Calculated properties

PBEsol run on In/Pd(111) (single adatom, B step, triangular microfacet) (remark: the same calculation in r2SCAN+rVV10 missed its lab check on barriers; the program warned about an electronic state) finished: hopping barrier on the upper terrace = 0.099 eV, hopping barrier along the step's foot = 0.367 eV, barrier for descending the step by a hop, from its upper edge = 0.410 eV, Ehrlich-Schwoebel barrier by a hop (descent saddle less terrace saddle) = 0.364 eV, barrier for descending the step by exchange, from its upper edge = 0.354 eV, Ehrlich-Schwoebel barrier by exchange (descent saddle less terrace saddle) = 0.307 eV